First-principles data

Cu2ZrSe2S (C2/m) by DFT-r2SCAN => band centre from the valence band top (filled shells, S 3p) -3.83 eV
Fr₃BAsP (No. 9) by r2SCAN+rVV10 => band centre from the valence band top (filled shells, P 3p) -1.54 eV
KCaGeCl₅ (No. 15) by r2SCAN+rVV10 => band centre from the valence band top (filled shells, Cl 3p) -2.28 eV
MnSbSe₂I (No. 12) by r2SCAN+rVV10 => band centre from the valence band top (filled shells, Se 4p) -2.96 eV, electrons per atom (filled shells, I 5p) 5.5, band centre from the valence band top (filled shells, I 5p) -2.35 eV
KYCrCl₆ (No. 15) by r2SCAN+U+rVV10 => band centre from the valence band top (filled shells, Cl 3p) -3.66 eV
In₅I₄Cl (No. 79) by r2SCAN+rVV10 => band centre from the valence band top (filled shells, Cl 3p) -3.22 eV
RbMoH₂Cl₈ (No. 2) by r2SCAN+U+rVV10 => band centre from the valence band top (filled shells, Cl 3p) -2.10 eV
RbAcZnTe₃ (No. 11) by r2SCAN+rVV10 => band centre from the valence band top (filled shells, Ac 5f) -2.02 eV, electrons per atom (filled shells, Te 5s) 1.8, band centre from the valence band top (filled shells, Te 5s) -9.96 eV, electrons per atom (filled shells, Te 5p) 4.8, band centre from the valence band top (filled shells, Te 5p) -1.36 eV